First-principles data

HSEsol predicts that KNaSrCaI6 [R3] (-1% uniaxial strain along [11-20]) has a calculated minimum vertical band gap of 4.932 eV.
evGW0@PBEsol predicts that PtS2 [R-3m] (at 8 GPa) has a calculated minimum vertical band gap of 1.620 eV.
OFR2 predicts that ordered Zr0.5Ti0.5NiSi [R3m, rhombohedral] has a calculated minimum vertical band gap of 1.069 eV.
PBEsol gives CdIn4P4S [R3m, rhombohedral] (biaxially strained by +2% in the (0001) plane) a calculated minimum vertical band gap of 0.387 eV.
HSEsol predicts that SiH3Br [Cmc21, orthorhombic] has a calculated minimum vertical band gap of 6.011 eV and an orientationally averaged effective hole mass (harmonic average) of 1.501 mₑ.
HSE06 predicts that Lu2C2N4O [C2/c, monoclinic] (biaxially strained by -1.5% in the (001) plane) has a calculated minimum vertical band gap of 5.141 eV, an energy difference ΔE with respect to the unstrained lattice of 4.178 meV atom⁻¹ and an avg. in-plane stress (+ = tension) of -3.737 GPa.
HSE06 gives HgAl2Po4 [I-4, tetragonal] (biaxially strained by +3% in the (001) plane) a calculated minimum vertical band gap of 0.802 eV, an energy difference ΔE with respect to the unstrained lattice of 5.975 meV atom⁻¹ and an avg. in-plane stress (+ = tension) of 0.892 GPa.
revPBE0 gives ordered Cs2AgP0.5As0.5 [Amm2, orthorhombic] (+1.6% biaxial strain parallel to (100), zero out-of-plane strain) a calculated minimum vertical band gap of 2.409 eV.
LDA gives Cs3PO2S2 [Imm2, orthorhombic] a calculated minimum vertical band gap of 2.822 eV.
GFN1-xTB (tight binding) gives SiGe4C3 [I-42m, tetragonal] (biaxially strained by +1.5% in the (100) plane) a calculated minimum vertical band gap of 0.540 eV.
TM gives ordered Hf0.75Ti0.25O2 [R-3m, rhombohedral] a calculated minimum vertical band gap of 2.169 eV.
r²SCAN gives MgCdZn4Se6 [P3m1, trigonal] (-2.25% [1-100] uniaxial strain, lateral dimensions fixed) a calculated minimum vertical band gap of 1.476 eV.
HSEsol gives Y3TaO7 [Cmcm, orthorhombic] a calculated minimum vertical band gap of 5.089 eV.
HSE06 gives CsScMgF6 [P312, trigonal] a calculated minimum vertical band gap of 8.950 eV.
HSE06 predicts that InGa5P2As4 [Pm] (+2.4% biaxial strain in the (001) plane) has a calculated minimum vertical band gap of 0.989 eV, an orientationally averaged effective hole mass (harmonic average) of 0.162 mₑ, an energy difference ΔE with respect to the unstrained lattice of 13.19 meV atom⁻¹ and an avg. in-plane stress (+ = tension) of 3.687 GPa.
r2SCAN+rVV10 predicts that Pb3Sb2O8 [C2/m, monoclinic] (biaxially strained by +3% in the (001) plane) has a calculated minimum vertical band gap of 2.564 eV.